Simulation summary

Task: estimate the HSE06 on r²SCAN geometries result for an H atom (nearest O at 0.982 and 2.42 Å; its O has Ga at 1.92 Å (which has 3 O), In at 2.13 Å (6 O)) at an O vacancy with one H 3.1 Å away (charge 0; as a hydroxyl; the missing O was bonded to 1 In and 2 Ga; the metals nearest to the vacant site are Ga at 1.5 Å, Ga at 1.5 Å, Ga at 3.0 Å, In at 3.0 Å and In at 3.4 Å) in amorphous ternary oxide containing indium and gallium in a mole ratio of 1 to 5 (remark: not checked against measurements; a learned potential made the glass; this form is never the stable one in HSE06).
Answer: isotropic ¹H HFCC -26.1 MHz, principal value of A(¹H) with the smallest magnitude 17.5 MHz, ¹H HFCC (intermediate-magnitude principal component) -44.6 MHz and largest-magnitude eigenvalue of the ¹H hyperfine matrix -51.3 MHz

Task: estimate the r2SCAN meta-GGA result for an H atom (neighbours Ga at 1.62 Å (which has 3 O), Zn at 1.97 Å (3 O); nearest O at 2.76 and 2.85 Å) at an O vacancy holding one H (charge 0; as H on metal; the missing O was bonded to 1 Ga and 3 Zn; nearest metals Ga at 2.0 Å, Zn at 2.0 Å, Zn at 2.3 Å, Zn at 2.4 Å and Ga at 3.6 Å) in amorphous ternary oxide containing gallium and zinc in a mole ratio of 1 to 2 (remark: not checked against measurements; a learned potential made the glass; this form is never the stable one in HSE06).
Answer: isotropic ¹H HFCC 39.3 MHz, principal value of A(¹H) with the smallest magnitude 35.9 MHz, ¹H HFCC (intermediate-magnitude principal component) 37.2 MHz and largest-magnitude eigenvalue of the ¹H hyperfine matrix 44.6 MHz

Task: estimate the LAK on r²SCAN geometries result for an H atom (neighbours Ga at 1.65 Å (which has 4 O), Ga at 1.95 Å (3 O); nearest O at 2.55 and 2.58 Å) at an O vacancy holding one H (charge 0; as H on metal; the missing O was bonded to 3 Ga; nearest metals Ga at 1.8 Å, Ga at 1.9 Å, Ga at 2.5 Å, Ga at 3.0 Å and Zn at 3.0 Å) in amorphous ternary oxide containing gallium and zinc in a mole ratio of 5 to 1 (remark: not checked against measurements; a learned potential made the glass; this form is never the stable one in HSE06).
Answer: isotropic ¹H HFCC 54.3 MHz, principal value of A(¹H) with the smallest magnitude 45.9 MHz, ¹H HFCC (intermediate-magnitude principal component) 47.6 MHz and largest-magnitude eigenvalue of the ¹H hyperfine matrix 69.3 MHz

Q: What does LAK on r²SCAN geometries give for an H atom (neighbours Ga at 1.70 Å (which has 4 O), In at 2.04 Å (2 O); nearest O at 2.54 and 2.68 Å) at an O vacancy holding one H (charge 0; as H on metal; the missing O was bonded to 1 In, 1 Ga and 1 Zn; nearest metals Ga at 1.7 Å, Zn at 1.9 Å, In at 2.5 Å, In at 3.7 Å and In at 3.9 Å) in amorphous 2:1:1 indium-gallium-zinc oxide (remark: not checked against measurements; a learned potential made the glass; it may ionize in a larger cell; this form is never the stable one in HSE06)?
A: The isotropic ¹H HFCC is 73.2 MHz, the principal value of A(¹H) with the smallest magnitude is 67.7 MHz, the ¹H HFCC (intermediate-magnitude principal component) is 69.5 MHz and the largest-magnitude eigenvalue of the ¹H hyperfine matrix is 82.5 MHz.